Computed values

Formula; Symmetry; Method; Remark; Energy of mixing from BaMgAsH and BaMgPH in the P3m1 structure [meV/atom]
Ba6Mg6As5PH6; P31m; vdW-DF-cx; doubtful: it includes the strain energy of another functional's geometry; 0.470